Formula, Space group, System, Theory, Remark, Electronic DOS in a window of about ±0.4 eV centered on the Fermi energy [states/eV per atom]
orthorhombic Ba₂Au₄Sn₃Sb, "C222, No. 21", "indium-for-gold substitution (site 1 of 3), 1/12 substitution", PBEsol, -, 0.398
tetragonal Sr₂MgZn, "P4/mmm, No. 123", -, MN15-L, -, 0.877
trigonal platinum ditelluride, "P3̄m1, No. 164", "niobium-for-platinum substitution, dopant: Nb, 16.7%", LDA, doubtful: it relaxed to a cell whose proportions differ from the given one's by over 8%, 0.410
trigonal ZrTi₂Te₆, "P3̄1m, No. 162", "indium-for-titanium substitution, 1/6 substitution", r²SCAN+rVV10, -, 0.389